DFT results

Formula  Symmetry  Method  Formation energy per atom [eV atom⁻¹]
trigonal potassium tellurate(IV)  P-3  HSE06 hybrid DFT  -1.5
monoclinic PrSbO4  P21/c  r2SCAN meta-GGA  -2.5
Ba4Pt  P2/m  r2SCAN meta-GGA  -0.5
trigonal barium calcium niobate  P-3m1  r2SCAN+rVV10  -3.3